crystal	system	method	remark	log10 of the uptake selectivity for Mo(110) over Si3N4 (ratio of rates) at 150 °C	log10 of the uptake selectivity for Mo(110) over Si3N4 (ratio of rates) at 250 °C	log10 of the uptake selectivity for Mo(110) over Si3N4 (ratio of rates) at 350 °C
clean Mo(110) vs. a-Si3N4 bearing 4.3 NH2/nm² and 4.3 NH/nm²	initial uptake of Mo(CO)6 after the inhibitor trimethylamine (100 Pa; a full layer wherever it stays), gas-phase precursor at a pressure of 10 Pa	transition-state theory on r2SCAN+rVV10 (no better than guessing on published processes)	this method missed its lab check on sticking probabilities; first steps on ideal surfaces, not a film's selectivity; one patch of a glass that a learned potential made; the slab has a lower form; this approach missed its lab check on selectivity; uptake on Mo(110) is rough	11.7	9.8	8.1